Calculated properties

orthorhombic K4Cl3Br in Pmmm, No. 47, -2.4% equibiaxial strain in (010)
functional: WC
theoretical lowest direct bandgap: 4.703 eV

orthorhombic CrTaN2 in Imm2, No. 44
functional: AM05
remark: doubtful: it includes the strain energy of another functional's geometry
formation energy: -0.88 eV atom⁻¹